Simulation summary

At the r2SCAN+D3(BJ) level, TiSe2 (titanium diselenide) (P63mc, no. 186) (-3% biaxial strain parallel to (0001)) shows a DOS near EF (about ±0.2 eV) of 0.282 states/eV per atom, a strain energy of 19.40 meV/atom and a half-trace of the in-plane stress tensor (compression negative) of -4.390 GPa. According to hybrid DFT (HSE06), RuNi2Cu3 (Pm) (-1% biaxial strain in the (010) plane) has a DOS near EF (about ±0.2 eV) of 0.460 states/eV per atom. At the DFT (r2SCAN) level, Ag5Si (Amm2, no. 38) (uniaxially strained by +1% along [100]) shows a DOS near EF (about ±0.2 eV) of 0.294 states/eV per atom, a strain energy of 0.365 meV/atom and a longitudinal stress in uniaxial tension (+) or compression (−) of 0.762 GPa. According to DFT (r2SCAN), Ta7Co (Pm-3, no. 200) has a DOS near EF (about ±0.2 eV) of 0.920 states/eV per atom. At the TASK level, Zr6PtAl2 (P-62m, no. 189) shows a DOS near EF (about ±0.2 eV) of 0.886 states/eV per atom. According to sX-LDA, Au2Mg (P63/mmc, no. 194) (fixed Au2Al cell) has a DOS near EF (about ±0.2 eV) of 0.246 states/eV per atom. According to DFT (LDA), Ge3Pb2C3 (P-6m2, no. 187) has a DOS near EF (about ±0.2 eV) of 0.458 states/eV per atom. At the SCAN level, Y2MnZn4Ga3 (P-4m2, no. 115) shows a DOS near EF (about ±0.2 eV) of 0.344 states/eV per atom, a spin polarization ratio near the Fermi energy of -4.47 % and a highest spin moment of any atom of 3.889 μ_B. According to LDA (VWN), HfFe2In (P4/mmm, no. 123) (fixed TiFe2In cell) has a DOS near EF (about ±0.2 eV) of 1.143 states/eV per atom, an average Fermi velocity of 1.799 10⁵ m/s, a spin polarization ratio near the Fermi energy of -60.64 % and a highest spin moment of any atom of 0.456 μ_B. According to mBEEF, cubic Laves phase YCo2 (Fd-3m, no. 227) (-0.8% biaxial strain parallel to (111)) has a DOS near EF (about ±0.2 eV) of 0.740 states/eV per atom, a spin polarization ratio near the Fermi energy of -46.77 % and a highest spin moment of any atom of 1.217 μ_B. At the BLYP level, Co2AgNi5 (P2, no. 3) shows a DOS near EF (about ±0.2 eV) of 1.246 states/eV per atom, a spin polarization ratio near the Fermi energy of -74.64 % and a highest spin moment of any atom of 1.685 μ_B. According to hybrid DFT (HSE06), CdPd2Ag (Fm-3m, no. 225) has a DOS near EF (about ±0.2 eV) of 0.169 states/eV per atom and an average Fermi velocity of 10.95 10⁵ m/s. According to vdW-DF3-opt1, TiCo4Al3 (P4/mmm, no. 123) has a DOS near EF (about ±0.2 eV) of 0.617 states/eV per atom. At the rMGGAC level, MnNiS2 (P-4m2, no. 115) shows a DOS near EF (about ±0.2 eV) of 0.787 states/eV per atom and an average Fermi velocity of 2.261 10⁵ m/s. At the DFT (r2SCAN) level, La2CoNiCu2Si4 (P4mm, no. 99) (+3% biaxial strain parallel to (110)) (remark: doubtful) shows a DOS near EF (about ±0.2 eV) of 0.510 states/eV per atom. According to hybrid DFT (HSE06), Ba2Cd4InSi3 (P-4m2) (on the lattice of Ba2Ag4InSi3) has a DOS near EF (about ±0.2 eV) of 0.243 states/eV per atom. According to OFR2, VNi5Cu2 (I4/mmm, no. 139) has a DOS near EF (about ±0.2 eV) of 0.735 states/eV per atom. At the DFT (r2SCAN) level, Fe5CoPd2Ni2 (P4/mmm, no. 123) (+1% biaxial strain parallel to (001)) shows a DOS near EF (about ±0.2 eV) of 0.658 states/eV per atom, a spin polarization ratio near the Fermi energy of -59.91 %, a highest spin moment of any atom of 3.284 μ_B, a strain energy of 0.916 meV/atom and a half-trace of the in-plane stress tensor (compression negative) of 1.322 GPa. At the DFT (r2SCAN) level, Ba4Rh2AuZn (P-6m2, no. 187) shows a DOS near EF (about ±0.2 eV) of 0.775 states/eV per atom. At the DFT (PBEsol) level, ordered CdPbSb1.5P0.5 (C2, no. 5) (fixed Cd2Ge2Sb3P cell) shows a DOS near EF (about ±0.2 eV) of 0.482 states/eV per atom. At the DFT (r2SCAN) level, Sr2Pt3AuGa4 (P-4m2, no. 115) (+1% biaxial strain parallel to (001)) shows a DOS near EF (about ±0.2 eV) of 0.459 states/eV per atom, a strain energy of 0.694 meV/atom and a half-trace of the in-plane stress tensor (compression negative) of 0.546 GPa. At the DFT (LDA) level, In2AlAs3 (I4/mmm, no. 139) shows a DOS near EF (about ±0.2 eV) of 0.513 states/eV per atom. At the HISS level, HfPdPtAl (F-43m, no. 216) shows a DOS near EF (about ±0.2 eV) of 0.386 states/eV per atom and an average Fermi velocity of 6.463 10⁵ m/s. At the DFT (LDA) level, Ca5Pb4Al (P4/mmm, no. 123) shows a DOS near EF (about ±0.2 eV) of 0.372 states/eV per atom. At the DFT (r2SCAN) level, ZrCrCu (P4/nmm, no. 129) (remark: not the ground state; doubtful) shows a DOS near EF (about ±0.2 eV) of 1.083 states/eV per atom. According to OFR2, MgLuNi2P2 (P-3m1, no. 164) has a DOS near EF (about ±0.2 eV) of 0.410 states/eV per atom. At the DFT (PBEsol) level, WNb6 (C2/m) shows a DOS near EF (about ±0.2 eV) of 1.294 states/eV per atom. According to DFT (r2SCAN), B2NSb (R3m, no. 160) has a DOS near EF (about ±0.2 eV) of 0.129 states/eV per atom. According to hybrid DFT (HSE06), Ti8Sn (I4/mmm) has a DOS near EF (about ±0.2 eV) of 0.691 states/eV per atom. According to DFT (PBEsol), EuZnIn (Imm2, no. 44) (remark: doubtful) has a DOS near EF (about ±0.2 eV) of 1.728 states/eV per atom. At the DFT (PBEsol) level, FeCoSi (P63/mmc, no. 194) shows a DOS near EF (about ±0.2 eV) of 1.030 states/eV per atom, a spin polarization ratio near the Fermi energy of -42.19 %, a shear modulus (VRH average) of 70.65 GPa, a modulus of elasticity (Hill average) of 191.4 GPa, a single-crystal elastic constant C11 of 374.8 GPa and a single-crystal elastic constant C12 of 217.2 GPa. According to DFT (r2SCAN), L12 VCo3 ((111) plane strained biaxially by +3%, remaining dimensions unchanged) has a DOS near EF (about ±0.2 eV) of 0.731 states/eV per atom, an average Fermi velocity of 2.841 10⁵ m/s, a strain energy of 37.01 meV/atom and a half-trace of the in-plane stress tensor (compression negative) of 17.42 GPa.